## GeSn<sub>2</sub>N<sub>4</sub> [P2<sub>1</sub>/m]
MACE-MPA-0 (machine-learned potential) results
volume: 15.5 Å³/atom

## CoNi<sub>3</sub>Si<sub>4</sub> (cobalt nickel silicide), (100) film, around 8 Å in thickness, indices relative to the ordered structure's axes
RPBE results
density of states within about 0.2 eV of the Fermi level: 0.488 states/eV per atom

## ordered NbAs<sub>0.25</sub>P<sub>0.75</sub> [Cm]
DFT-PBE results
formation energy: -0.94 eV/atom

## CrBr3 [R-3], sheet, 1 layer
DFT (LDA) results
ionization potential: 6.31 eV